DFT results

We ran MACE-MPA-0 (machine-learned potential) on BaSrPtBr [P2$_{1}$/m] and found that its shear modulus (Hill average) is 10.26 GPa, its Young's modulus (Hill average) is 26.71 GPa, its Poisson's ratio (Hill average) is 0.302, its longitudinal speed of sound in a polycrystal is 2.423 km/s, its transverse speed of sound in a polycrystal is 1.290 km/s and its elastic Debye temperature is 132.9 K.
We ran PET-MAD-S 1.6 (machine-learned potential) on HfReSn$_{2}$S$_{8}$ [C2/m] and found that its shear modulus (Hill average) is 25.20 GPa, its Young's modulus (Hill average) is 62.42 GPa, its Poisson's ratio (Hill average) is 0.239, its longitudinal speed of sound in a polycrystal is 3.764 km/s, its transverse speed of sound in a polycrystal is 2.205 km/s and its elastic Debye temperature is 256.2 K.
When Ni$_{2}$Sn [Fd$\bar{3}$m] is calculated with SevenNet-0 (machine-learned potential), the shear modulus (Hill average) is 19.84 GPa, the Young's modulus (Hill average) is 57.21 GPa, the elastic constant C11 is 180.3 GPa, the elastic constant C12 is 153.8 GPa, the elastic constant C44 is 26.07 GPa and the Poisson's ratio (Hill average) is 0.441.
We ran PET-MAD-S 1.6 (machine-learned potential) on Pb$_{4}$SSe$_{3}$ [Pmmm] and found that its shear modulus (Hill average) is 23.43 GPa, its Young's modulus (Hill average) is 60.69 GPa, its Poisson's ratio (Hill average) is 0.295, its longitudinal speed of sound in a polycrystal is 3.196 km/s, its transverse speed of sound in a polycrystal is 1.723 km/s and its elastic Debye temperature is 186.7 K.
When SnHg3S4 [P-43m] is calculated with DFT-PBEsol, the shear modulus (Hill average) is 2.67 GPa, the Young's modulus (Hill average) is 7.88 GPa, the elastic constant C11 is 61.71 GPa, the elastic constant C12 is 49.28 GPa and the elastic constant C44 is 1.39 GPa.
When Cs$_{2}$MoF$_{5}$ [P4/mmm] is calculated with PET-OMat-S (machine-learned potential) (remark: not the ground state), the shear modulus (Hill average) is 9.90 GPa, the Young's modulus (Hill average) is 25.39 GPa, the elastic constant C11 is 28.55 GPa, the elastic constant C12 is 5.91 GPa, the elastic constant C13 is 8.67 GPa and the elastic constant C33 is 98.32 GPa.
We ran SevenNet-l3i5 (machine-learned potential) on LaNiGa [C2/m] and found that its shear modulus (Hill average) is 13.83 GPa, its Young's modulus (Hill average) is 38.78 GPa, its Poisson's ratio (Hill average) is 0.403, its longitudinal speed of sound in a polycrystal is 3.421 km/s, its transverse speed of sound in a polycrystal is 1.382 km/s and its elastic Debye temperature is 170.4 K.
We ran PET-MAD-S 1.6 (machine-learned potential) on BeCaSnSiP$_{4}$ [I$\bar{4}$] and found that its shear modulus (Hill average) is 13.63 GPa, its Young's modulus (Hill average) is 38.23 GPa, its elastic constant C11 is 79.80 GPa, its elastic constant C12 is 53.75 GPa, its elastic constant C13 is 56.95 GPa and its elastic constant C33 is 93.12 GPa.
We ran PET-OMAD-S (machine-learned potential) on Ga$_{4}$InSb$_{5}$ [Imm2] and found that its shear modulus (Hill average) is 24.37 GPa, its Young's modulus (Hill average) is 62.14 GPa, its Poisson's ratio (Hill average) is 0.275, its Vickers hardness (empirical estimate) is 3.680 GPa, its longitudinal speed of sound in a polycrystal is 3.740 km/s and its transverse speed of sound in a polycrystal is 2.084 km/s.
When ZnHfN$_{2}$ [I4$_{1}$/amd] is calculated with PET-OMat-S (machine-learned potential), the shear modulus (Hill average) is 89.92 GPa, the Young's modulus (Hill average) is 231.2 GPa, the energy relative to the P3m1 structure is 69.97 meV/atom, the Poisson's ratio (Hill average) is 0.285, the longitudinal speed of sound in a polycrystal is 5.546 km/s and the transverse speed of sound in a polycrystal is 3.040 km/s.
We ran SevenNet-0 (machine-learned potential) on Sr3CaN2Br2 [R-3m] and found that its shear modulus (Hill average) is 27.65 GPa, its Young's modulus (Hill average) is 69.34 GPa, its elastic constant C11 is 83.51 GPa, its elastic constant C12 is 28.75 GPa, its elastic constant C13 is 29.78 GPa and its elastic constant C33 is 79.21 GPa.
When Mg$_{6}$ZrTe$_{8}$ [Fm$\bar{3}$m] is calculated with PET-OMAD-S+D3(BJ) (machine-learned potential), the shear modulus (Hill average) is 28.60 GPa, the Young's modulus (Hill average) is 71.78 GPa, the elastic constant C11 is 105.5 GPa, the elastic constant C12 is 20.48 GPa, the elastic constant C44 is 21.81 GPa and the Poisson's ratio (Hill average) is 0.255.
We ran PET-MAD-S 1.6 (machine-learned potential) on InGa$_{3}$PSb$_{2}$As [Pmm2] and found that its shear modulus (Hill average) is 32.22 GPa, its Young's modulus (Hill average) is 80.92 GPa, its highest zone-centre vibration of the computed cell is 310.7 cm⁻¹, its energy of mixing from InGa3PAs3 and InGa3PSb3 in the Pmm2 structure is 28.83 meV/atom, its Poisson's ratio (Hill average) is 0.256 and its Vickers hardness (empirical estimate) is 4.865 GPa.
We ran PET-OMat-S+D3(BJ) (machine-learned potential) on MgCdZn$_{4}$Se$_{6}$ [Pmm2] and found that its shear modulus (Hill average) is 21.94 GPa, its Young's modulus (Hill average) is 58.37 GPa, its Poisson's ratio (Hill average) is 0.331, its longitudinal speed of sound in a polycrystal is 4.163 km/s, its transverse speed of sound in a polycrystal is 2.095 km/s and its elastic Debye temperature is 242.0 K.
When VCuAl [P4/nmm] is calculated with MACE-MPA-0 (machine-learned potential), the shear modulus (Hill average) is 59.35 GPa, the Young's modulus (Hill average) is 155.8 GPa, the elastic constant C11 is 169.4 GPa, the elastic constant C12 is 127.6 GPa, the elastic constant C13 is 106.5 GPa and the elastic constant C33 is 227.0 GPa.
When Li$_{4}$Mg$_{2}$ZnCdAs$_{4}$ [I$\bar{4}$2m] is calculated with MACE-MPA-0 (machine-learned potential), the shear modulus (Hill average) is 31.09 GPa, the Young's modulus (Hill average) is 78.60 GPa, the highest zone-centre vibration of the computed cell is 338.9 cm⁻¹, the energy of mixing from Li2MgZnAs2 and Li2MgCdAs2 in the P-4m2 structure is -0.413 meV/atom, the Poisson's ratio (Hill average) is 0.264 and the longitudinal speed of sound in a polycrystal is 5.004 km/s.